Computed values

Crystal & Space group & Functional & Result \\
\hline
CaTeSe₂ & #123 & r²SCAN+rVV10 & dNN(Ca–Se) 2.98 Å; dNN(Te–Se) 2.98 Å \\
FeCoP & #189 & r2SCAN & theoretical bandgap energy 0.00 eV \\
GdYS₃ & #62 & r2SCAN & electron m* (∥ b) 0.39 m₀; effective mass of electrons along the crystallographic c axis 0.45 m₀; me* along a 0.48 m₀ \\
LaMg₂Ga & #63 & r2SCAN & Bader volume averaged over La sites 27.9 Å^3; Bader volume averaged over Mg sites 12.4 Å^3; Bader volume averaged over Ga sites 43.5 Å^3 \\
Ba₈RhP₃Cl₄ & #166 & r²SCAN+rVV10 & density of states effective mass for electrons 1.5 m₀; effective density of states in the conduction band at 300 K 4.8e+19 cm⁻³; E_CB2 − E_CB1 0.00 eV; hole effective mass mp* 3.6 m₀; density-of-states mass md* for holes 5.3 m₀; hole effective density of states (Nv) at 300 K 3.1e+20 cm⁻³ \\
Ni2Pt3Zn4 & C2/m & r2SCAN & theoretical Eg^SOC 0.00 eV \\
Zn₄As₂P & #227 & r2SCAN & ΔHf -0.14 eV atom⁻¹ \\
Sc6C2SeS3 & C2/m & r2SCAN & C44 97.9 GPa; C55 77.9 GPa; C66 78.1 GPa; C15 0.9 GPa; C25 -4.6 GPa; C35 1.6 GPa \\
Sc3Co2In & P4/mmm & r2SCAN & dNN(Sc–Co) 2.70 Å; dNN(Sc–In) 3.11 Å \\
RaZnO₂ & #152 & r²SCAN shifted to the HSE06 gap & n(0) 1.94; electronic part of the relative permittivity (εel) 3.75; refractive index n (λ = 589 nm) 1.99; optical birefringence (λ → ∞) 0.010; refractive-index anisotropy at 589 nm 0.009; Abbe number Vd 24 \\
MnPt₇ & #225 & r2SCAN & net spin moment 0.00 μB/atom \\
K₂CaThSe₄ & #10 & r²SCAN+rVV10 & energy above the ground-state hull 8 meV atom⁻¹; cohesive energy 4.62 eV atom⁻¹; density 4.57 g cm⁻³; SOC-corrected formation energy -1.965 eV atom⁻¹ \\
CaY₃Ag₄ & #123 & r2SCAN & unscreened intraband plasma energy 4.90 eV; lowest plasmon excitation energy 11.24 eV; localised surface plasmon Q factor (−ε1/ε2) for 633 nm light 0.69; solar absorptance αs (opaque) 36 %; visible transmittance T_vis at a film thickness of 10 nm 53 %; spectral extent of optical hyperbolicity 0.00 eV \\
Ti₂RhPt₉ & #123 & r2SCAN & abs(m_spin) on Rh (SOC) 0.49 μ_B \\
Ti₂IBrCl₂ & #31 & HSE06 & theoretical minimum direct band gap 2.70 eV; theoretical Eg^SOC 2.58 eV \\
LiTlCdBr₄ & #11 & r²SCAN+rVV10 & mean energy of the filled bromine 4p states measured from the valence band edge -1.40 eV \\
Sr₅Si₂As₆ & #55 & r²SCAN+rVV10 & ΔHf -1.06 eV atom⁻¹ \\
C₁₂H₁₃NO₃ & #4 & r²SCAN+rVV10 shifted to the HSE06 gap & real part of the refractive index at 589 nm with the electric field 24° off the a axis 1.60; b-axis refractive index at 589 nm 1.77; principal refractive index at 589 nm (axis inclined 14° to c) 1.87 \\
GdLu₇O₁₂ & #24 & r2SCAN & dNN(Lu–O) 2.19 Å; dNN(Gd–O) 2.26 Å \\
FeZr2S4 & Cm & r2SCAN & C11 99.4 GPa; C12 41.7 GPa; C13 50.7 GPa; C22 160 GPa; C23 31.4 GPa; C33 129 GPa \\
C₁₄H₂₆Cu₂N₄O₁₀ & #2 & HSE06 & largest magnitude of the magnetisation integrated over one Cu-centred atomic sphere 0.74 μ_B \\
C₅H₂N₄ & #29 & r²SCAN+rVV10 & hole mass along the b-axis 2.4 m₀; hole effective mass along c 2.4 m₀; hole effective mass along a 28 m₀ \\
HfMnAu₄ & #123 & r2SCAN & L* (CIELAB colour) 74; CIELAB a* 0.00; colour coordinate b* 0.00; CIELAB chroma 1 \\
BaNiCuGe2 & I-4m2 & r2SCAN & electric field gradient Vzz at Ba -5.47 ×10²¹ V/m²; η of the EFG at Ba 0.00; absolute value of the nuclear quadrupole coupling constant of barium 31.2 MHz; highest pure quadrupole resonance frequency of barium 15.6 MHz; electric field gradient Vzz at Ni 0.58 ×10²¹ V/m²; η of the EFG at Ni 0.00 \\
Ca₃Ni₄B₄N₃ & #139 & r2SCAN & C11 227 GPa; C12 129 GPa; C13 93.6 GPa; C33 283 GPa; C44 83.7 GPa; C66 131 GPa \\
CrFeRuAl & Imm2 & r2SCAN & dNN(Cr–Fe) 2.50 Å; dNN(Cr–Ru) 2.54 Å; dNN(Ru–Al) 2.55 Å \\
LaPdF₆ & #2 & r2SCAN & volume 13.6 Å³/atom \\
Sr₂BiF₈ & #71 & r2SCAN & λ_dip (reflectance) 520 nm; reflectivity at the dip wavelength 4 % \\
Aurivillius Bi₂NbO₅F & #29 & r2SCAN & dNN(Nb–O) 1.86 Å; dNN(Nb–F) 2.19 Å; dNN(Bi–O) 2.20 Å \\
SrTm2S4 & Pnma & r2SCAN & K0 69 GPa \\
RhCuZnIn & F-43m & r2SCAN & K0 148 GPa \\
MgHfIr₂ & #123 & r2SCAN & DOS at the Fermi level (SOC included) 0.20 per eV per atom; cohesive energy including spin-orbit coupling 5.99 eV atom⁻¹ \\